First-principles data

CGeMn2Y (space group Cmcm), nonmagnetic calculation | DFT-r2SCAN | density of states within about 0.4 eV of the Fermi energy: 0.910 states/eV per atom
N2TiZr (space group P3m1) | DFT (LDA) | density of states within about 0.4 eV of the Fermi energy: 0.366 states/eV per atom
Sb (space group Pm-3m) | DFT-r2SCAN | density of states within about 0.4 eV of the Fermi energy: 0.488 states/eV per atom
Au2Sr3 (space group R-3), [0001], [11-20] shear strain component = +2.25% | DFT-PBE | density of states within about 0.4 eV of the Fermi energy: 0.660 states/eV per atom | strain energy: 0.571 meV atom⁻¹ | shear stress σs: 0.242 GPa